Crystal; Space group; Case; Functional; Remark; Result
Pb4SSe2Te; R3m, no. 160; (11-20) slab, 4.3-Å-thick slab; r2SCAN meta-GGA; -; surface energy 0.21 J m⁻²
RbK3ZnP2; R3m; -; DFT (PBEsol); -; "direction-averaged hole mass m_h (harmonic mean) 2.031 m₀; Hill shear modulus 8.10 GPa; E_Hill 21.11 GPa; highest zone-center phonon frequency of the computed cell 412.0 cm^-1; K4ZnP2–Rb4ZnP2 mixing energy (R-3m endmembers as reference) 2.402 meV per atom; polycrystalline Poisson's ratio ν (Hill average) 0.303"
BaPdGeSi2; I4mm, no. 107; (100) slab, 8.8-Å-thick slab; r2SCAN+rVV10; doubtful: it includes the strain energy of another functional's geometry; surface energy 0.96 J m⁻²
Li2BrI; Cm, no. 8; (010) slab, 8.6-Å-thick slab; DFT-LDA; -; theoretical E_g 4.57 eV
Mg2Cr2O7; -; (110)-oriented slab, thickness t ≈ 15 Å (ordered-cell indices), S substitution at the outermost O sites; DFT (PBEsol); -; ionisation energy 5.65 eV
AgSn5; Cmmm, no. 65; -; DFT (PBEsol); doubtful: it relaxed to a cell whose proportions differ from the given one's by over 8%; formation energy from the elements 0.03 eV per atom
MoRu4Ni3; Pmm2, no. 25; -; HSE06 hybrid DFT; -; formation energy from the elements 0.21 eV per atom
U2SbN2; I4/mmm, no. 139; neutral hydrogen interstitial defect, supercell of 25 atoms; DFT (PBEsol); -; "density of states within about 0.4 eV of the Fermi energy 1.528 states/eV per atom; spin polarization ratio near the Fermi energy 80.48 %; net spin magnetisation per cell 13.98 μ_B; highest spin moment of any atom 1.157 μ_B"
GaGeSb; R-3m, no. 166; -; DFT (PBEsol); -; bulk modulus B 55 GPa
KNaPdS2; Cmc21, no. 36; -; PET-OMAD-S (machine-learned potential); -; "Hill shear modulus 18.41 GPa; E_Hill 47.35 GPa; polycrystalline Poisson's ratio ν (Hill average) 0.286; aggregate compressional wave velocity V_P 4.174 km s⁻¹; shear sound speed (polycrystalline) 2.287 km s⁻¹; Debye temperature Θ_D from the average sound velocity 271.1 K"
Ge4S6SeTe; R3m; -; rMGGAC; -; theoretical E_g 0.00 eV
Hf2Sn3S9Se; Cm, no. 8; -; rev-vdW-DF2; -; effective mass of electrons 0.51 m₀
TlSnBr3; R3c, no. 161; cadmium atom occupying a thallium lattice site, 1/6 substitution; DFT (PBEsol); -; "lattice parameter a 7.658 Å; lattice constant c 20.93 Å; mean dopant–neighbour distance over the 6 closest atoms 2.856 Å; lattice volume change on a per-atom basis -1.746 %"
K2NaCdF6; I4/m; neutral H interstitial, 30-atom cell, from the pure elements; r2SCAN meta-GGA; -; E_f -3.38 eV
CaInClBr2; Cmcm, no. 63; (100) slab, 8.5-Å-thick slab; HISS; -; electron affinity (EA) 2.58 eV
Sc4CS3; I4/mmm, no. 139; (100) slab, 7.6-Å-thick slab; r2SCAN meta-GGA; -; density of states within about 0.2 eV of the Fermi energy 0.371 states/eV per atom
TiRuRhZn; P4mm, no. 99; -; DFT (PBEsol); -; "density of states within about 0.2 eV of the Fermi energy 0.537 states/eV per atom; average band velocity magnitude at E_F 3.901 10⁵ m/s; Hill shear modulus 88.62 GPa; E_Hill 233.8 GPa; single-crystal elastic constant C11 331.8 GPa; single-crystal elastic constant C12 163.3 GPa"
In6N2P3Sb; Pm, no. 6; selenium atom occupying a phosphorus lattice site (site 3 of 3), 1/6 substitution; r2SCAN+SOC; -; density of states within about 0.4 eV of the Fermi energy 0.132 states/eV per atom
WCr3; -; (110)-oriented slab, roughly 8 angstroms thick; HSE12; -; density of states within about 0.2 eV of the Fermi energy 0.505 states/eV per atom
HfVSnS6; Cm, no. 8; -; HSE06+D3(BJ); -; highest spin moment of any atom 1.091 μ_B
lanthanum monoantimonide (LaSb); -; (110)-oriented slab, roughly 15 angstroms thick; HSE03; doubtful; work function Φ 3.52 eV
La2Sc; R32; (10-10) surface, 5.3 Å film; DFT (PBEsol); -; surface energy 0.95 J m⁻²
BeHgS2; Pmn21, no. 31; (100) slab, 5.5-Å-thick slab; HSE06 hybrid DFT; -; electron affinity (EA) 3.71 eV
Nb5CoRu5Pt; Imm2, no. 44; -; SevenNet-0 (machine-learned potential); doubtful: it relaxed to a cell whose proportions differ from the given one's by over 8%; bulk modulus B 190 GPa